Simulation summary

Within r2SCAN+rVV10, Ba2ZnBiSb (space group P21/m) is found to have a main component V$_{zz}$ of the EFG tensor at Zn of -3.18 ×10²¹ V/m², a Zn quadrupolar asymmetry parameter η$_{Q}$ of 0.05, a Zn quadrupolar coupling magnitude of 9.38 MHz, a max. NQR freq. (Zn) of 2.81 MHz, a main component V$_{zz}$ of the EFG tensor at Bi of -28.9 ×10²¹ V/m² and a Bi quadrupolar asymmetry parameter η$_{Q}$ of 0.95.